DFT results

Compound, Space group, System, expt., Functional, Calculated VBM–CBM gap [eV]
Bi2STe2, -, sheet, -, HSE03, 1.5
Pb2SbF, P4/mmm, on the lattice of Ba2SbF, -, DFT (PBEsol), 0.0
Al2LaLuO6, R32, -, -, hybrid DFT (HSE06), 6.6
AuInSn2, P-3m1, -, -, r2SCAN+SOC, 0.0
Fe2Pt, R32, keeping the Ru2Pt lattice, -, r2SCAN+rVV10, 0.0
Ag3Au3Sn2, Pmm2, at a pressure of 10 GPa, -, WC, 0.0
Ta2O5 (ditantalum pentoxide), Cmmm, under uniaxial strain of +1% in the [010] direction, unstrained Ta2O5 (phase not stated): band gap 4.2 eV (300 K), HSE06@PBE, 4.0
Sr2HfSnO6, P4/m, +1% biaxial strain in the (001) plane, -, HSE06@PBE, 5.2
KPb2PF2, P-6m2, at 2 GPa, -, LDA (VWN), 0.3
HfGe2, Cmcm, -1% biaxial strain in the (001) plane, "unstrained HfGe2 (Cmcm): band gap 0 eV (a metal, no gap)", LAK, 0.0
BiI6Sb, -, "isolated sheet, biaxially strained in plane by +0.8%", -, WC, 2.3
cubic perovskite lead(II) titanate, -, -, -, TPSS, 1.6